Calculated properties

| compound | space group | case | theory | remark | result |
|---|---|---|---|---|---|
| ZnGaInO4 | P2/m | substitutional lithium impurity at the zinc site, with its cations ordered, net spin 2 μB at charge +1 and 1 μB at charge 0 | hybrid DFT (HSE06) | such values missed their lab check | 1D effective phonon energy ħΩ, charge +1, +1/0 CCD 27 meV; lattice relaxation energy in charge state 0, starting from the relaxed structure of charge state +1 1.16 eV; Huang-Rhys parameter for charge state 0, from the relaxed geometry of charge state +1 31; 1D effective phonon energy ħΩ, charge 0, +1/0 CCD 33 meV; emission FWHM at 0 K for electron capture in charge state +1 0.52 eV |
| H2 adsorbed on Ru(0001) precovered with 7.9 O per nm² | - | 1.02 nm² cell | rev-vdW-DF2 | - | q_ads (Bader) 0.03 e; adsorption-induced work function change -0.10 eV; highest harmonic wavenumber of the adsorbate 2969 cm-1 |
| chlorine replacing one molybdenum atom 4.6 Å beneath the silicon-terminated (10-11) face of hexagonal MoSi2 | - | Cl relaxes off the site | BEEF-vdW on rescaled rev-vdW-DF2 geometries | the same calculation in rev-vdW-DF2 missed its lab check on pure metals; a host atom moved far off its site | ΔE for host + HCl(g) → host with Cl replacing one Mo + ½ H2(g) + Mo(s) 5.86 eV |
| sapphire (Al2O3) | - | substitutional lanthanum impurity at the aluminum site, charge +1, spin 1/2, about C1 symmetry, nucleus: La with 10 O at 2.14 to 3.05 Å, part of the defect, 4.12 Å from the atom with the most spin | DD-PBE0 on HSE06 geometries | - | site spin magnetisation (Voronoi-cell integration) 0.028 electrons |
| Si adatom on the Si/Ta-terminated (11-20) surface of C40 TaSi2 | - | ideal cut, lowest-energy termination | DFT (r2SCAN) | not checked against measurements; this ideal face wouldn't be stable in equilibrium | Vineyard hopping prefactor ν, [001] direction 25 THz; ν_imag at the saddle point (magnitude), along [001] 3.3 THz |
| bixbyite In2O3 | Ia-3 | nitrogen in an interstitial position, charge 0, spin 1/2, about C1 symmetry, nucleus: In with 5 O at 2.11 to 2.21 Å and 1 N at 2.40 Å, 2.4 Å from the atom with the most spin | hybrid DFT (HSE06) | the isotropic part lacks core polarization | smallest-magnitude principal component of the indium-115 hyperfine interaction 177 MHz; intermediate-magnitude principal value of the ¹¹⁵In hyperfine tensor 178 MHz; A(¹¹⁵In) principal value (largest in magnitude) 237 MHz |
| amorphous Si3N4 with surface densities of 4.3 NH2 and 4.3 NH per nm² | - | reaction N-H* + MoO2Cl2 → N-MoO2Cl* + HCl at a full inhibitor layer of acetic acid (bound by AcOH + NH2* → C2H3O2* + NH3; 4.3 per nm²), less one molecule per cell,, 1.16 nm² cell, gas at 10 Pa | transition-state theory on HSE06-D3(BJ)//r²SCAN+rVV10 | not checked against measurements; its edge-sharing tetrahedra may be unusually reactive; one patch of a glass that a learned potential made; the slab has a lower form; with estimated vibrations | Arrhenius E_a of the reaction from the adsorbed state at 400 °C 1.18 eV; log10 of the surface reaction rate constant relative to the adsorbed state, k in s⁻¹, T = 400 °C 4.4; log10 of the reverse rate constant in s⁻¹ at 400 °C 10.0; Arrhenius-form activation energy for release of the gaseous product from the surface at 400 °C 0.37 eV; log10 of the rate coefficient for desorption of the gaseous product in s⁻¹ at 400 °C 12.7; log10 of the reaction probability per impingement at T = 400 °C -2.8 |
| single interstitial Cu atom in a-Ta50Si20N30 | - | relaxed from the largest voids, mean over sites | RPBE on r²SCAN geometries | not checked against measurements; a learned potential made the glass | incorporation energy with respect to bulk Cu 0.52 eV |
| HF on aminated m-HfO2(001) (3.8 bridging NH2 and 3.8 bridging OH per nm²) | - | coverage 0.95 per nm², reacted: split into F (on Hf) and H (on N), 1 F-H bond opened | RPBE-D3//r²SCAN+rVV10 | not checked against measurements; the surface is metastable, as it has a lower form; other products may be lower | energy of reactive adsorption from the gas phase, negative for exothermic adsorption -1.79 eV |
| interstitial F at the L1_2 Al3Sc Σ5 (310)[001] symmetric tilt grain boundary | - | 1.89 solute atoms per nm² | DFT (r2SCAN) | - | shortest F–Al interatomic distance 1.88 Å; shortest F–Sc interatomic distance 2.14 Å; expansion normal to the boundary relative to the clean boundary 0.09 Å |
| diamond cubic Si | Fd-3m | interstitial vanadium (V, which isn't a vacancy), charge +2, spin 3/2, about Td symmetry, nucleus: Si with 4 Si at 2.35 to 2.36 Å, 6.09 Å from the atom with the most spin, mean of 24 alike | DD-PBE0 on HSE06 geometries | - | site spin magnetisation (Voronoi-cell integration) 0.003 electrons |
| adsorbate-free Co (0001) facet | - | In atom (in CH3In; bonded to C, and to 3 Co of the surface) of reacted InMe3 (split into CH3In (on Co) and 2 × CH3 (on Co)), coverage 1.19 per nm² | r²SCAN+rVV10 | other products may be lower | d(In–C) 2.15 Å; shortest In–Co_surf bond distance 2.52 Å; length of the longest bond from indium to surface cobalt 2.73 Å; height z (z = 0 at the top heavy atom of the adsorbate-free surface) 2.2 Å |
| non-crystalline SiO2 with 4.1 surface OH per nm² | - | reaction O-H* + (O)2AlEt* → (O)3Al* + C2H6 (later ligand exchange; following O-H* + AlEt3 → O-AlEt2* + C2H6 and then O-H* + O-AlEt2* → (O)2AlEt* + C2H6; the grafted Al is bonded to two O of the surface), 1.45 nm² cell | r²SCAN+rVV10 | one patch of a glass that a learned potential made | ZPE correction to the barrier -0.10 eV |
| amorphous In-Ga oxide (In:Ga = 1:1) | - | O atom (neighbours Ga at 1.84 Å (which has 4 O), Ga at 1.92 Å (4 O), In at 2.25 Å (6 O); 2.44 Å from the defect) at interstitial H (charge -1; as H on metal; nearest metals Ga at 1.6 Å, Ga at 2.5 Å, Ga at 2.5 Å, In at 2.9 Å and Ga at 3.2 Å) | DFT (r2SCAN) | not checked against measurements; a learned potential made the glass; usually not the lowest form at this charge; without the cell's charged background, about 0.2 eV higher per unit of positive charge; with the core hole its sign may differ | initial-state chemical shift of the O 1s binding energy from its mean in the defect-free film 0.32 eV; O 1s binding energy shift in the initial-state approximation, relative to the same atom without the defect -0.52 eV |
| gas-phase reaction SiCl2I2 → SiCl2I + I | - | - | optB88-vdW//PBE0-D3(BJ) | - | reaction enthalpy at 298 K 266.7 kJ/mol |
| atomic H adsorbed on Rh(111) precovered with 1.3 acac per nm² | - | 1.57 nm² cell, acac: acetylacetonate | optB88-vdW//rev-vdW-DF2 | the same calculation in rev-vdW-DF2 missed its lab check on clean surfaces | reaction energy of formation from gaseous H2 -0.45 eV |
| the reaction Ta(CH3)Cl4* → TaCl4* + CH3* on Al-terminated Al3Ta(110) | - | - | harmonic transition-state theory on rev-vdW-DF2 | this method missed its lab check on barriers | log10 of the forward rate constant in s⁻¹ at 200 °C 7.4; log10 of the forward rate constant in s⁻¹ at 300 °C 8.1; log10 of the forward rate constant in s⁻¹ at 400 °C 8.6 |
| O vacancy near the interface of the (001) face of monoclinic HfO2 on amorphous SiO2 | - | 2.2 Å into the amorphous SiO2 from interface 1, total charge 0, reaction: Si-Si + H2 → Si-H + H-Si | HISS | one path at one site in one model; an end point may not be fully relaxed; may include a change elsewhere in the stack; not checked against measurements | formation energy of the initial state from the neutral site and gas-phase H2 0.02 eV |
| 4H-SiC | P63mc | interstitial C, 4H polytype, charge -1, spin 1/2, about Cs symmetry, nucleus: Si with 4 C at 1.78 to 1.90 Å, 1.78 Å from the atom with the most spin, the higher in isotropic coupling's size of 2 such | hybrid DFT (HSE06) | the isotropic part lacks core polarization | weakest principal silicon-29 hyperfine coupling 34.0 MHz; ²⁹Si hyperfine parameter A_2 (principal values ordered by magnitude) 34.2 MHz; largest-magnitude principal component of A(²⁹Si) 36.5 MHz |
| the gas-phase ion-pair formation e⁻ + W(tBu)F5 → W(tBu)F4⁺ + F⁻ + e⁻ | - | - | r²SCAN-D4//ωB97X-D3(BJ) | not checked against measurements | thermochemical onset at 0 K 8.81 eV |
| the gas-phase dissociation Ir(NO) → Ir + NO | - | - | B2GP-PLYP-D3(BJ)//ωB97X-D3(BJ) | not checked against measurements; includes a large, rough spin-orbit shift | bond strength (BDE, 0 K) 3.40 eV |
| Al(CH3)2/W(110) | - | - | optB88-vdW//rev-vdW-DF2 | the same calculation in rev-vdW-DF2 missed its lab check; some starts fell apart, so it may be short-lived | formation energy, ΔE_form, using solid Al, CH4 gas and H2 gas as references -0.37 eV |
| gaseous Si(CF3)4 | - | name: tetrakis(trifluoromethyl)silane | ωB97X-D3(BJ) | - | Hirshfeld charge of the silicon atom 0.32 e; Hirshfeld charge on each trifluoromethyl ligand -0.08 e |
| wurtzite-type GaN with scandium substituted on 33.3% of the cation sites | - | (0001) film at -3% biaxial strain, one quasi-random Ga32Sc16N48 cell | HSE06 on r²SCAN+rVV10 geometries | this method missed its lab check | calculated band-gap energy (counting any defect levels) 4.0 eV |